Q: What does r2SCAN-D4//ωB97X-D3(BJ) give for the ionizing electron–ZnCl(OAc) collision in the gas phase that yields the ZnCl cation, a neutral OAc fragment and 2 free electrons (remark: not checked against measurements)?
A: The thermochemical threshold energy at 0 K is 13.15 eV.

Q: What does rev-vdW-DF2 give for CF₃C(O)CC(CF₃)O(ads) on Ir(211)?
A: The net Bader charge on the adsorbate is -0.80 e, the work function change on adsorption (one adsorbate per 1.82 nm²) is 0.29 eV and the highest harmonic wavenumber of the adsorbate is 1408 cm-1.

Q: What does PW6B95-D3(BJ)//ωB97X-D3(BJ) give for the reactant complex of the gas-phase reaction Al(CH3)3 + Si(NH2)4 → Al(NHSi(NH2)3)(CH3)2 + CH4 (singlet; second reactant: a molecular model of an amino group; surface modeled: silicon nitride) (remark: not checked against measurements)?
A: The enthalpy at 298 K relative to the separated reactants is -102.7 kJ/mol.

Task: estimate the r2SCAN+rVV10 result for W_Mo in free-standing monolayer 2H-MoS₂ (remark: a lower bound, as the guest's own compounds aren't counted; not checked against measurements).
Answer: formation energy when neutral (Mo-rich, with W from bcc W) 0.21 eV and formation energy when neutral (S-rich, with W from bcc W) -2.57 eV

Task: estimate the HSE06 ΔSCF on r2SCAN+rVV10 geometries result for a surface O atom (bonded to 2 H and Hf; donating an H bond to Cl, donating an H bond to O; 2.8 Å below the adsorbate-free surface's top heavy atom) beside intact adsorbed TiCl4 on a-HfO₂ (6.7 OH/nm²) (adsorption density 0.84 nm⁻²) (remark: its lab check passed, but had no case like this; one small patch, and a learned potential made the glass; a bond of the surface opens).
Answer: core-level O 1s binding energy (from the vacuum level of the adsorbate-free surface, calibrated to one measured line) 537.50 eV and core-level O 1s binding-energy shift (relative to the substrate's own line) 3.15 eV

Task: estimate the r2SCAN + spin-orbit coupling result for IrTiSi (Pnma) (r2SCAN-optimized geometry with lattice parameters b < a < c).
Answer: mean Fermi velocity 2.13 ×10⁵ m/s

Q: What does PBE0-D3(BJ)//ωB97X-D3(BJ) give for the reaction SiHFBrI(g) → SiHFBr(g) + I(g) (remark: not checked against measurements)?
A: The bond dissociation energy at 0 K is 3.18 eV.

Q: What does harmonic transition-state theory on rev-vdW-DF2 give for SiH₃Cl(ads) → SiH₂Cl(ads) + H(ads) on Si-terminated NiSi₂(111) (remark: this method missed its lab check on barriers)?
A: The log10 of the forward rate constant in s⁻¹ (200 °C) is 6.8, the log10 of the forward rate constant in s⁻¹ (300 °C) is 7.6, the log10 of the forward rate constant in s⁻¹ (400 °C) is 8.2, the log10 of the backward rate constant in s⁻¹ (300 °C, per site at unit coverages) is 1.9 and the log10 of the reaction probability per collision from the gas (300 °C) is -5.1.